gaseous Fe(CO)3(PH3) (name: tricarbonyl(phosphine)iron) was studied in G0W0@ωB97X-D3(BJ)//ωB97X-D3(BJ) (remark: not checked against measurements; a ground state's spin is unsure), where its binding energy of occupied level 1 counted down from the HOMO, degenerate levels counted once equals 7.1 eV, its binding energy of occupied level 2 counted down from the HOMO, degenerate levels counted once equals 7.4 eV, its binding energy of occupied level 3 counted down from the HOMO, degenerate levels counted once equals 7.8 eV, its binding energy of occupied level 4 counted down from the HOMO, degenerate levels counted once equals 8.1 eV, its binding energy of occupied level 5 counted down from the HOMO, degenerate levels counted once equals 8.6 eV and its binding energy of occupied level 6 counted down from the HOMO, degenerate levels counted once equals 11.9 eV.

Within G0W0@ωB97X-D3(BJ)//ωB97X-D3(BJ), gaseous AuMe(CO) (name: carbonyl(methyl)gold) (remark: not checked against measurements) is found to have a binding energy of occupied level 1 counted down from the HOMO, degenerate levels counted once of 9.5 eV, a binding energy of occupied level 2 counted down from the HOMO, degenerate levels counted once of 11.4 eV, a binding energy of occupied level 3 counted down from the HOMO, degenerate levels counted once of 11.4 eV, a binding energy of occupied level 4 counted down from the HOMO, degenerate levels counted once of 13.7 eV, a binding energy of occupied level 5 counted down from the HOMO, degenerate levels counted once of 17.5 eV and a binding energy of occupied level 6 counted down from the HOMO, degenerate levels counted once of 20.4 eV.

gaseous HfCp2Br2 (name: dibromobis(cyclopentadienyl)hafnium) was studied in G0W0@ωB97X-D3(BJ)//ωB97X-D3(BJ) (remark: not checked against measurements), where its binding energy of occupied level 1 counted down from the HOMO, degenerate levels counted once equals 8.6 eV, its binding energy of occupied level 2 counted down from the HOMO, degenerate levels counted once equals 9.0 eV, its binding energy of occupied level 3 counted down from the HOMO, degenerate levels counted once equals 10.1 eV, its binding energy of occupied level 4 counted down from the HOMO, degenerate levels counted once equals 10.4 eV, its binding energy of occupied level 5 counted down from the HOMO, degenerate levels counted once equals 10.6 eV and its binding energy of occupied level 6 counted down from the HOMO, degenerate levels counted once equals 10.8 eV.

gaseous GaH3(C2H4) (name: (ethylene)trihydridogallium) was studied in G0W0@ωB97X-D3(BJ)//ωB97X-D3(BJ), where its binding energy of occupied level 1 counted down from the HOMO, degenerate levels counted once equals 10.7 eV.

gaseous ZrCl4(OMe2) (name: tetrachloro(dimethyl ether)zirconium) was studied in G0W0@ωB97X-D3(BJ)//ωB97X-D3(BJ) (remark: not checked against measurements), where its binding energy of occupied level 1 counted down from the HOMO, degenerate levels counted once equals 11.2 eV, its binding energy of occupied level 2 counted down from the HOMO, degenerate levels counted once equals 11.7 eV, its binding energy of occupied level 3 counted down from the HOMO, degenerate levels counted once equals 11.7 eV, its binding energy of occupied level 4 counted down from the HOMO, degenerate levels counted once equals 11.9 eV, its binding energy of occupied level 5 counted down from the HOMO, degenerate levels counted once equals 12.1 eV and its binding energy of occupied level 6 counted down from the HOMO, degenerate levels counted once equals 12.2 eV.

Within G0W0@ωB97X-D3(BJ)//ωB97X-D3(BJ), gaseous ZrCl2(NEtMe) (name: dichloro(ethylmethylamido)zirconium) (remark: not checked against measurements) is found to have a binding energy of occupied level 1 counted down from the HOMO, degenerate levels counted once of 7.0 eV, a binding energy of occupied level 2 counted down from the HOMO, degenerate levels counted once of 9.3 eV, a binding energy of occupied level 3 counted down from the HOMO, degenerate levels counted once of 11.3 eV, a binding energy of occupied level 4 counted down from the HOMO, degenerate levels counted once of 11.5 eV, a binding energy of occupied level 5 counted down from the HOMO, degenerate levels counted once of 11.7 eV and a binding energy of occupied level 6 counted down from the HOMO, degenerate levels counted once of 12.3 eV.

gaseous NBr (name: nitrogen monobromide) was studied in G0W0@ωB97X-D3(BJ)//ωB97X-D3(BJ) (remark: not checked against measurements), where its binding energy of occupied level 1 counted down from the HOMO, degenerate levels counted once equals 10.8 eV, its binding energy of occupied level 2 counted down from the HOMO, degenerate levels counted once equals 12.6 eV, its binding energy of occupied level 3 counted down from the HOMO, degenerate levels counted once equals 13.3 eV, its binding energy of occupied level 4 counted down from the HOMO, degenerate levels counted once equals 14.4 eV, its binding energy of occupied level 5 counted down from the HOMO, degenerate levels counted once equals 14.5 eV and its binding energy of occupied level 6 counted down from the HOMO, degenerate levels counted once equals 20.7 eV.

gaseous In(NCO)2 (name: bis(isocyanato)indium) was studied in G0W0@ωB97X-D3(BJ)//ωB97X-D3(BJ) (remark: not checked against measurements), where its binding energy of occupied level 1 counted down from the HOMO, degenerate levels counted once equals 9.3 eV, its binding energy of occupied level 2 counted down from the HOMO, degenerate levels counted once equals 11.0 eV, its binding energy of occupied level 3 counted down from the HOMO, degenerate levels counted once equals 11.4 eV, its binding energy of occupied level 4 counted down from the HOMO, degenerate levels counted once equals 12.0 eV, its binding energy of occupied level 5 counted down from the HOMO, degenerate levels counted once equals 15.0 eV and its binding energy of occupied level 6 counted down from the HOMO, degenerate levels counted once equals 15.7 eV.

Within G0W0@ωB97X-D3(BJ)//ωB97X-D3(BJ), gaseous InClI2 (name: chlorodiiodoindium) is found to have a binding energy of occupied level 1 counted down from the HOMO, degenerate levels counted once of 10.2 eV.

gaseous NiCl2(py) (name: dichloro(pyridine)nickel) was studied in G0W0@ωB97X-D3(BJ)//ωB97X-D3(BJ) (remark: not checked against measurements), where its binding energy of occupied level 1 counted down from the HOMO, degenerate levels counted once equals 10.0 eV, its binding energy of occupied level 2 counted down from the HOMO, degenerate levels counted once equals 10.3 eV, its binding energy of occupied level 3 counted down from the HOMO, degenerate levels counted once equals 10.4 eV, its binding energy of occupied level 4 counted down from the HOMO, degenerate levels counted once equals 10.6 eV, its binding energy of occupied level 5 counted down from the HOMO, degenerate levels counted once equals 10.7 eV and its binding energy of occupied level 6 counted down from the HOMO, degenerate levels counted once equals 10.7 eV.

Within G0W0@ωB97X-D3(BJ)//ωB97X-D3(BJ), gaseous BaBr (name: barium monobromide) (remark: not checked against measurements) is found to have a binding energy of occupied level 1 counted down from the HOMO, degenerate levels counted once of 5.1 eV, a binding energy of occupied level 2 counted down from the HOMO, degenerate levels counted once of 9.6 eV, a binding energy of occupied level 3 counted down from the HOMO, degenerate levels counted once of 10.0 eV and a binding energy of occupied level 4 counted down from the HOMO, degenerate levels counted once of 22.1 eV.

Within G0W0@ωB97X-D3(BJ)//ωB97X-D3(BJ), gaseous InMe(PH3) (name: methyl(phosphine)indium) is found to have a binding energy of occupied level 1 counted down from the HOMO, degenerate levels counted once of 7.2 eV.

Within G0W0@ωB97X-D3(BJ)//ωB97X-D3(BJ), gaseous SiEtF2 (name: ethyldifluorosilicon) (remark: not checked against measurements) is found to have a binding energy of occupied level 1 counted down from the HOMO, degenerate levels counted once of 9.0 eV, a binding energy of occupied level 2 counted down from the HOMO, degenerate levels counted once of 12.1 eV, a binding energy of occupied level 3 counted down from the HOMO, degenerate levels counted once of 12.7 eV, a binding energy of occupied level 4 counted down from the HOMO, degenerate levels counted once of 13.3 eV, a binding energy of occupied level 5 counted down from the HOMO, degenerate levels counted once of 13.8 eV and a binding energy of occupied level 6 counted down from the HOMO, degenerate levels counted once of 15.1 eV.

Within G0W0@ωB97X-D3(BJ)//ωB97X-D3(BJ), gaseous TaF4(NHtBu) (name: (tert-butylamido)tetrafluorotantalum) (remark: not checked against measurements) is found to have a binding energy of occupied level 1 counted down from the HOMO, degenerate levels counted once of 10.4 eV, a binding energy of occupied level 2 counted down from the HOMO, degenerate levels counted once of 12.2 eV, a binding energy of occupied level 3 counted down from the HOMO, degenerate levels counted once of 12.8 eV, a binding energy of occupied level 4 counted down from the HOMO, degenerate levels counted once of 13.2 eV, a binding energy of occupied level 5 counted down from the HOMO, degenerate levels counted once of 13.6 eV and a binding energy of occupied level 6 counted down from the HOMO, degenerate levels counted once of 13.8 eV.

gaseous Hf(NCO)4 (name: tetrakis(isocyanato)hafnium) was studied in G0W0@ωB97X-D3(BJ)//ωB97X-D3(BJ) (remark: not checked against measurements), where its binding energy of occupied level 1 counted down from the HOMO, degenerate levels counted once equals 11.4 eV, its binding energy of occupied level 2 counted down from the HOMO, degenerate levels counted once equals 11.9 eV, its binding energy of occupied level 3 counted down from the HOMO, degenerate levels counted once equals 12.3 eV, its binding energy of occupied level 4 counted down from the HOMO, degenerate levels counted once equals 16.3 eV, its binding energy of occupied level 5 counted down from the HOMO, degenerate levels counted once equals 16.7 eV and its binding energy of occupied level 6 counted down from the HOMO, degenerate levels counted once equals 17.3 eV.

Within G0W0@ωB97X-D3(BJ)//ωB97X-D3(BJ), gaseous AlBr3(thf) (name: tribromo(tetrahydrofuran)aluminium) is found to have a binding energy of occupied level 1 counted down from the HOMO, degenerate levels counted once of 10.0 eV.

Within G0W0@ωB97X-D3(BJ)//ωB97X-D3(BJ), gaseous PtCp2 (name: bis(cyclopentadienyl)platinum) (remark: not checked against measurements) is found to have a binding energy of occupied level 1 counted down from the HOMO, degenerate levels counted once of 6.7 eV, a binding energy of occupied level 2 counted down from the HOMO, degenerate levels counted once of 8.3 eV, a binding energy of occupied level 3 counted down from the HOMO, degenerate levels counted once of 8.6 eV, a binding energy of occupied level 4 counted down from the HOMO, degenerate levels counted once of 8.7 eV, a binding energy of occupied level 5 counted down from the HOMO, degenerate levels counted once of 9.2 eV and a binding energy of occupied level 6 counted down from the HOMO, degenerate levels counted once of 10.5 eV.

gaseous MoCp (name: (cyclopentadienyl)molybdenum) was studied in G0W0@ωB97X-D3(BJ)//ωB97X-D3(BJ) (remark: not checked against measurements), where its binding energy of occupied level 1 counted down from the HOMO, degenerate levels counted once equals 6.2 eV, its binding energy of occupied level 2 counted down from the HOMO, degenerate levels counted once equals 6.2 eV, its binding energy of occupied level 3 counted down from the HOMO, degenerate levels counted once equals 7.8 eV, its binding energy of occupied level 4 counted down from the HOMO, degenerate levels counted once equals 8.0 eV, its binding energy of occupied level 5 counted down from the HOMO, degenerate levels counted once equals 8.7 eV and its binding energy of occupied level 6 counted down from the HOMO, degenerate levels counted once equals 9.6 eV.

gaseous AcOEt (name: ethyl acetate) was studied in G0W0@ωB97X-D3(BJ)//ωB97X-D3(BJ), where its binding energy of occupied level 1 counted down from the HOMO, degenerate levels counted once equals 10.6 eV, its binding energy of occupied level 2 counted down from the HOMO, degenerate levels counted once equals 11.3 eV, its binding energy of occupied level 3 counted down from the HOMO, degenerate levels counted once equals 12.8 eV, its binding energy of occupied level 4 counted down from the HOMO, degenerate levels counted once equals 13.0 eV, its binding energy of occupied level 5 counted down from the HOMO, degenerate levels counted once equals 13.8 eV and its binding energy of occupied level 6 counted down from the HOMO, degenerate levels counted once equals 14.0 eV.

Within G0W0@ωB97X-D3(BJ)//ωB97X-D3(BJ), gaseous SiPh(OMe) (name: methoxo(phenyl)silicon) is found to have a binding energy of occupied level 1 counted down from the HOMO, degenerate levels counted once of 8.4 eV, a binding energy of occupied level 2 counted down from the HOMO, degenerate levels counted once of 9.3 eV, a binding energy of occupied level 3 counted down from the HOMO, degenerate levels counted once of 11.5 eV, a binding energy of occupied level 4 counted down from the HOMO, degenerate levels counted once of 11.5 eV, a binding energy of occupied level 5 counted down from the HOMO, degenerate levels counted once of 12.2 eV and a binding energy of occupied level 6 counted down from the HOMO, degenerate levels counted once of 12.6 eV.

Within G0W0@ωB97X-D3(BJ)//ωB97X-D3(BJ), gaseous GaMe2(acac) (name: (acetylacetonato)dimethylgallium) is found to have a binding energy of occupied level 1 counted down from the HOMO, degenerate levels counted once of 8.7 eV.

Within G0W0@ωB97X-D3(BJ)//ωB97X-D3(BJ), gaseous RuOCl4 (name: tetrachlorooxoruthenium) (remark: not checked against measurements) is found to have a binding energy of occupied level 1 counted down from the HOMO, degenerate levels counted once of 10.9 eV, a binding energy of occupied level 2 counted down from the HOMO, degenerate levels counted once of 11.1 eV, a binding energy of occupied level 3 counted down from the HOMO, degenerate levels counted once of 11.6 eV, a binding energy of occupied level 4 counted down from the HOMO, degenerate levels counted once of 11.7 eV, a binding energy of occupied level 5 counted down from the HOMO, degenerate levels counted once of 12.2 eV and a binding energy of occupied level 6 counted down from the HOMO, degenerate levels counted once of 13.1 eV.

Within G0W0@ωB97X-D3(BJ)//ωB97X-D3(BJ), gaseous TaCl2(NMe2) (name: dichloro(dimethylamido)tantalum) (remark: not checked against measurements; a ground state's spin is unsure; spin-contaminated) is found to have a binding energy of occupied level 1 counted down from the HOMO, degenerate levels counted once of 6.5 eV, a binding energy of occupied level 2 counted down from the HOMO, degenerate levels counted once of 9.8 eV, a binding energy of occupied level 3 counted down from the HOMO, degenerate levels counted once of 11.9 eV, a binding energy of occupied level 4 counted down from the HOMO, degenerate levels counted once of 12.0 eV, a binding energy of occupied level 5 counted down from the HOMO, degenerate levels counted once of 12.2 eV and a binding energy of occupied level 6 counted down from the HOMO, degenerate levels counted once of 12.9 eV.

gaseous Si(NMe2)(OMe)3 (name: (dimethylamino)trimethoxysilane) was studied in G0W0@ωB97X-D3(BJ)//ωB97X-D3(BJ), where its binding energy of occupied level 1 counted down from the HOMO, degenerate levels counted once equals 8.8 eV, its binding energy of occupied level 2 counted down from the HOMO, degenerate levels counted once equals 10.8 eV, its binding energy of occupied level 3 counted down from the HOMO, degenerate levels counted once equals 11.2 eV, its binding energy of occupied level 4 counted down from the HOMO, degenerate levels counted once equals 11.5 eV, its binding energy of occupied level 5 counted down from the HOMO, degenerate levels counted once equals 11.8 eV and its binding energy of occupied level 6 counted down from the HOMO, degenerate levels counted once equals 12.1 eV.

gaseous SiCl3(NiPr2) (name: trichloro(diisopropylamino)silane) was studied in G0W0@ωB97X-D3(BJ)//ωB97X-D3(BJ), where its binding energy of occupied level 1 counted down from the HOMO, degenerate levels counted once equals 9.1 eV, its binding energy of occupied level 2 counted down from the HOMO, degenerate levels counted once equals 11.5 eV, its binding energy of occupied level 3 counted down from the HOMO, degenerate levels counted once equals 11.5 eV, its binding energy of occupied level 4 counted down from the HOMO, degenerate levels counted once equals 11.8 eV, its binding energy of occupied level 5 counted down from the HOMO, degenerate levels counted once equals 11.9 eV and its binding energy of occupied level 6 counted down from the HOMO, degenerate levels counted once equals 12.1 eV.

Within G0W0@ωB97X-D3(BJ)//ωB97X-D3(BJ), gaseous Ir(iPr-amd)(CO)2 (name: dicarbonyl(N,N'-diisopropylacetamidinato)iridium) (remark: not checked against measurements) is found to have a binding energy of occupied level 1 counted down from the HOMO, degenerate levels counted once of 7.6 eV, a binding energy of occupied level 2 counted down from the HOMO, degenerate levels counted once of 7.8 eV, a binding energy of occupied level 3 counted down from the HOMO, degenerate levels counted once of 8.6 eV, a binding energy of occupied level 4 counted down from the HOMO, degenerate levels counted once of 9.3 eV, a binding energy of occupied level 5 counted down from the HOMO, degenerate levels counted once of 9.8 eV and a binding energy of occupied level 6 counted down from the HOMO, degenerate levels counted once of 10.6 eV.

Within G0W0@ωB97X-D3(BJ)//ωB97X-D3(BJ), gaseous Y(OAc)3 (name: tris(acetato)yttrium) (remark: not checked against measurements) is found to have a binding energy of occupied level 1 counted down from the HOMO, degenerate levels counted once of 11.0 eV, a binding energy of occupied level 2 counted down from the HOMO, degenerate levels counted once of 11.3 eV, a binding energy of occupied level 3 counted down from the HOMO, degenerate levels counted once of 11.5 eV, a binding energy of occupied level 4 counted down from the HOMO, degenerate levels counted once of 12.0 eV, a binding energy of occupied level 5 counted down from the HOMO, degenerate levels counted once of 14.0 eV and a binding energy of occupied level 6 counted down from the HOMO, degenerate levels counted once of 14.6 eV.

Within G0W0@ωB97X-D3(BJ)//ωB97X-D3(BJ), gaseous SnMe3(tBu) (name: (tert-butyl)trimethyltin) is found to have a binding energy of occupied level 1 counted down from the HOMO, degenerate levels counted once of 8.9 eV.

Within G0W0@ωB97X-D3(BJ)//ωB97X-D3(BJ), gaseous SiF3O (name: trifluorosiloxy radical) (remark: not checked against measurements) is found to have a binding energy of occupied level 1 counted down from the HOMO, degenerate levels counted once of 13.9 eV, a binding energy of occupied level 2 counted down from the HOMO, degenerate levels counted once of 14.7 eV, a binding energy of occupied level 3 counted down from the HOMO, degenerate levels counted once of 15.6 eV, a binding energy of occupied level 4 counted down from the HOMO, degenerate levels counted once of 16.2 eV, a binding energy of occupied level 5 counted down from the HOMO, degenerate levels counted once of 16.4 eV and a binding energy of occupied level 6 counted down from the HOMO, degenerate levels counted once of 17.0 eV.

Within G0W0@ωB97X-D3(BJ)//ωB97X-D3(BJ), gaseous CrO2I2 (name: diiododioxochromium) (remark: not checked against measurements) is found to have a binding energy of occupied level 1 counted down from the HOMO, degenerate levels counted once of 9.9 eV, a binding energy of occupied level 2 counted down from the HOMO, degenerate levels counted once of 10.2 eV, a binding energy of occupied level 3 counted down from the HOMO, degenerate levels counted once of 10.5 eV, a binding energy of occupied level 4 counted down from the HOMO, degenerate levels counted once of 11.1 eV, a binding energy of occupied level 5 counted down from the HOMO, degenerate levels counted once of 11.8 eV and a binding energy of occupied level 6 counted down from the HOMO, degenerate levels counted once of 12.3 eV.

Within G0W0@ωB97X-D3(BJ)//ωB97X-D3(BJ), gaseous P(SH) (name: (sulfanyl)phosphorus) (remark: not checked against measurements; a ground state's spin is unsure) is found to have a binding energy of occupied level 1 counted down from the HOMO, degenerate levels counted once of 8.5 eV, a binding energy of occupied level 2 counted down from the HOMO, degenerate levels counted once of 9.6 eV, a binding energy of occupied level 3 counted down from the HOMO, degenerate levels counted once of 10.7 eV, a binding energy of occupied level 4 counted down from the HOMO, degenerate levels counted once of 11.4 eV, a binding energy of occupied level 5 counted down from the HOMO, degenerate levels counted once of 11.8 eV and a binding energy of occupied level 6 counted down from the HOMO, degenerate levels counted once of 12.2 eV.

gaseous ReOF3 (name: trifluorooxorhenium) was studied in G0W0@ωB97X-D3(BJ)//ωB97X-D3(BJ) (remark: not checked against measurements), where its binding energy of occupied level 1 counted down from the HOMO, degenerate levels counted once equals 10.4 eV, its binding energy of occupied level 2 counted down from the HOMO, degenerate levels counted once equals 10.6 eV, its binding energy of occupied level 3 counted down from the HOMO, degenerate levels counted once equals 14.5 eV, its binding energy of occupied level 4 counted down from the HOMO, degenerate levels counted once equals 14.5 eV, its binding energy of occupied level 5 counted down from the HOMO, degenerate levels counted once equals 14.9 eV and its binding energy of occupied level 6 counted down from the HOMO, degenerate levels counted once equals 15.2 eV.